First-principles data

- SnSi5C4Ge2 in No. 1, neutral antisite Sn on the Si sublattice (site 1 of 5), supercell of 24 atoms: PBEsol average nearest-neighbor outward relaxation at the defect site 0.207 Å, maximum displacement of a host atom from its unrelaxed position 0.287 Å
- Ga4As3P in No. 215, neutral As-site vacancy, supercell of 32 atoms: PBEsol (remark: doubtful) M_tot per cell 0.117 μB, largest local magnetic moment (spin contribution) 0.008 μB
- KInS2 in R-3m, (11-20) surface, 7.9 Å film: PBE+D3(BJ) E_vac − E_CBM 2.75 eV
- yttrium scandium aluminum nitride (YScAl2N4) in No. 47: r2SCAN calculated E_gap 1.23 eV
- vanadium pentoxide in No. 59, (010) slab, 5.8 Å thin film: LDA γ_surf 0.89 J/m2
- A-type lutetium oxide, (0001) slab, 11.5 Å thin film: revPBE+D3 E_vac − E_CBM 2.42 eV [measured: Lu2O3 (Ia-3): electron affinity 2 eV]
- Pb3SSeTe in No. 156, (11-20) slab, 8.6 Å thin film: HSE06@PBE calculated E_gap 1.54 eV
- L10 iron platinum in No. 123, (110) slab, 5.7 Å thin film: LDA (VWN) (remark: doubtful) spin polarisation near the Fermi level -44.71 %